{"compound": "Ba4Bi3", "space_group": "I-43d", "system": "+0.75% biaxial strain in the (111) plane", "method": "CHGNet 0.3.0 (machine-learned potential)", "total energy per atom referenced to zero strain [meV per atom]": 0.341, "mean biaxial stress (tension positive) [GPa]": 0.150}
{"compound": "R8 germanium", "space_group": "R-3, no. 148", "method": "GFN1-xTB (tight binding)", "polycrystalline longitudinal sound velocity [km s⁻¹]": 4.426, "S-wave velocity of the polycrystalline material [km s⁻¹]": 2.520, "Debye temperature from elastic wave velocities [K]": 295.7, "observed": "Ge (Fd-3m): longitudinal speed of sound = 5400 m/s, or 5.4 km/s (low frequency); Ge (cubic, Fd-3m): transverse speed of sound = 3.2 km/s, Debye temperature = 366 K (300 K)"}